Calculated properties

We ran r2SCAN meta-GGA on a Ga atom (bonded to 4 O; 3.86 Å from the defect) at an O vacancy holding one H (charge -1; as H on metal; the missing O was bonded to 1 In, 1 Ga and 2 Zn; nearest metals Ga at 1.2 Å, Ga at 1.7 Å, Ga at 2.8 Å, Zn at 3.0 Å and In at 3.3 Å) in InGaZnO$_{4}$ quenched into the amorphous state at 3 K ps⁻¹ (remark: such values missed their lab check; a learned potential made the glass; it may ionize in a larger cell; metals trap two of the electrons, and in HSE06 such forms are almost never as stable as charge +1; the sign means little, as η is near 1) and found that its quadrupole coupling C_Q of ⁷¹Ga is -10.9 MHz and its field-gradient asymmetry η is 0.93.